Simulation summary

[r2SCAN] HfSnO4 (I41md): Hf–O nearest-neighbor distance = 2.07 Å, Sn–O nearest-neighbor distance = 2.07 Å
[r2SCAN] trigonal MgGeTeO₆ (P3̄1c): Ge–O nearest-neighbor distance = 1.90 Å, Te–O nearest-neighbor distance = 1.93 Å, Mg–O nearest-neighbor distance = 2.16 Å
[r2SCAN] tetragonal BaCu₄TiO(PO₄)₄ (P42₁2): P–O nearest-neighbor distance = 1.53 Å, Ti–O nearest-neighbor distance = 1.70 Å, Cu–O nearest-neighbor distance = 1.91 Å, Ba–O nearest-neighbor distance = 2.75 Å
[r2SCAN] Ba4Mg(CN2)4F2 (P21/c): C–N nearest-neighbor distance = 1.23 Å, Mg–N nearest-neighbor distance = 2.18 Å, Ba–F nearest-neighbor distance = 2.57 Å
[r2SCAN+rVV10] monoclinic In₄Se₃S₂ (C2/m): In–S nearest-neighbor distance = 2.61 Å, In–Se nearest-neighbor distance = 2.77 Å
[r2SCAN+U] trigonal Mn₄Nb₂O₉ (P3̄c1): Nb–O nearest-neighbor distance = 1.90 Å, Mn–O nearest-neighbor distance = 2.08 Å
[r2SCAN+rVV10] Hg3CdTe4 (Pmn21): Cd–Te nearest-neighbor distance = 2.82 Å, Hg–Te nearest-neighbor distance = 2.83 Å
[r2SCAN] hexagonal La₃MnInS₇ (P6₃): In–S nearest-neighbor distance = 2.40 Å, Mn–S nearest-neighbor distance = 2.54 Å, La–S nearest-neighbor distance = 2.89 Å
[r2SCAN+rVV10] AcBr3 (P63/m): Ac–Br nearest-neighbor distance = 3.20 Å
[r2SCAN] rhombohedral Mg₃V₂O₈ (R3̄m): V–O nearest-neighbor distance = 1.70 Å, Mg–O nearest-neighbor distance = 2.03 Å
[r2SCAN] orthorhombic SrDy₂O₄ (Pnma): Dy–O nearest-neighbor distance = 2.21 Å, Sr–O nearest-neighbor distance = 2.61 Å
[r2SCAN+U] tetragonal Sr₆FeTi₃O₁₄ (P4mm): Fe–O nearest-neighbor distance = 1.91 Å, Ti–O nearest-neighbor distance = 1.95 Å, Sr–O nearest-neighbor distance = 2.47 Å
[r2SCAN] trigonal LaGeSbO₆ (P312): Ge–O nearest-neighbor distance = 1.91 Å, Sb–O nearest-neighbor distance = 1.98 Å, La–O nearest-neighbor distance = 2.46 Å
[r2SCAN+rVV10] rhombohedral CsNdTe₂ (R3̄m): Nd–Te nearest-neighbor distance = 3.19 Å, Cs–Te nearest-neighbor distance = 3.79 Å
[r2SCAN] YGaTeO6 (P-31c): Te–O nearest-neighbor distance = 1.93 Å, Ga–O nearest-neighbor distance = 1.98 Å, Y–O nearest-neighbor distance = 2.30 Å
[r2SCAN+U] KLiMnO2 (C2/m): Li–O nearest-neighbor distance = 1.94 Å, Mn–O nearest-neighbor distance = 2.02 Å, K–O nearest-neighbor distance = 2.87 Å
[r2SCAN] tetragonal SmAsO₄ (I4₁/amd): As–O nearest-neighbor distance = 1.69 Å, Sm–O nearest-neighbor distance = 2.37 Å
[r2SCAN] monoclinic InCr₃S₅ (C2/m): Cr–S nearest-neighbor distance = 2.35 Å, In–S nearest-neighbor distance = 3.02 Å
[r2SCAN] tetragonal ZnInGaS₄ (I4̄): Ga–S nearest-neighbor distance = 2.28 Å, Zn–S nearest-neighbor distance = 2.34 Å, In–S nearest-neighbor distance = 2.48 Å
[r2SCAN] rhombohedral PdRhO₂ (R3̄m): Pd–O nearest-neighbor distance = 2.00 Å, Rh–O nearest-neighbor distance = 2.03 Å
[r2SCAN] orthorhombic Li₂S₂O₇ (Pnma): S–O nearest-neighbor distance = 1.44 Å, Li–O nearest-neighbor distance = 1.95 Å
[r2SCAN] monoclinic Pb₃Zr₂TiO₉ (Cm): Ti–O nearest-neighbor distance = 1.83 Å, Zr–O nearest-neighbor distance = 2.02 Å, Pb–O nearest-neighbor distance = 2.39 Å
[r2SCAN] SrRh2P2 (I4/mmm): Rh–P nearest-neighbor distance = 2.35 Å, Sr–P nearest-neighbor distance = 3.26 Å
[r2SCAN] tetragonal RhVO₄ (I4₁md): V–O nearest-neighbor distance = 1.80 Å, Rh–O nearest-neighbor distance = 1.94 Å